First-principles data

crystal & system & theory & unit cell dimension a [Å] & avg. NN distance r$_{NN}$ [Å] & vertical distance between the top and bottom atoms [Å] \\
\hline
TaS$_{2}$ & sheet & r²SCAN+D3(BJ) & 3.375 & 2.468 & 3.029 \\